Simulation summary

rhombohedral AgMg(11$\bar{2}$0) [R$\bar{3}$m, #166] (8.9 Å thin film) was studied in BLYP (remark: doubtful: it includes the strain energy of another functional's geometry), where its surface energy per unit area equals 0.58 J/m².

hcp Hf(10$\bar{1}$0) [P6$_3$/mmc, #194] (11.0 Å thin film) was studied in DFT-PBE (remark: doubtful: it includes the strain energy of another functional's geometry), where its surface energy per unit area equals 1.87 J/m².

Within DFT (r2SCAN), rock-salt RbBr(1 1 0) (19.4 Å thin film) (remark: doubtful: it includes the strain energy of another functional's geometry) is found to have a surface energy per unit area of 0.23 J/m².

The (0001) surface of hexagonal Na3P [P63/mmc] (4.4 Å film) was studied in DFT (LDA), where its surface energy per unit area equals 0.45 J/m².